1. hydrogen-covered silicon (001) 2×1 surface, reaction H* + H* → H2(g) (recombinative desorption) at facing atoms of two dimer rows (Si-H and Si-H), 2.36 nm² slab cell: r2SCAN+rVV10 zero-point correction to the activation barrier -0.17 eV, zero-point correction to the reaction energy (to the separated products) -0.15 eV
2. bare α-MoO3(010), ligand transfer O* + CF4 → O-CF3* + F*, which hands F to a top Mo atom (originally bonded to 6 O), 1.29 nm² cell: r2SCAN+rVV10 (remark: the slab may be too thin) zero-point correction to the activation barrier (from the adsorbed state) -0.02 eV, zero-point correction to the transition-state energy (relative to the separated reactants) -0.01 eV, zero-point correction to the adsorption energy before reaction 0.02 eV, zero-point correction to the reaction energy (from the separated reactants to the product) 0.03 eV